{"compound": "InGaZnO4", "space_group": "P2/m", "system": "N on O's site next to Zn on Ga's site, Ga and Zn ordered in rows, charge +3, spin 1/2, on the O site with 1 Ga and 3 In at a mean 2.15 Å, about C1 symmetry, nucleus: N with 2 O at 1.34 to 1.35 Å and 1 In at 2.28 Å, part of the defect and with the most spin", "method": "HSE06 hybrid DFT", "site-projected net spin of p character (PAW sphere) [electrons]": 0.454}
{"compound": "amorphous SiO2 surface with an OH density of 4.1 nm⁻²", "system": "reaction O-[C5H13O2Si]* + MoO2Cl2 → O-MoOCl2(O[C5H13O2Si])* at a full inhibitor layer of trimethoxy(propyl)silane (bound by Si(nPr)(OMe)3 + H* → SiC5H13O2* + CH4O; 2.8 per nm²), 1.45 nm² of surface per supercell", "method": "ωB97M-V//r2SCAN+rVV10", "remark": "not checked against measurements; one patch of a glass that a learned potential made; the slab has a lower form", "ΔE_TS (vs. separated reactants) [eV]": 0.93, "surface reaction barrier starting from the adsorbed state [eV]": 1.39, "ΔE_r for forming the adsorbed products from the non-interacting reactants [eV]": -0.15}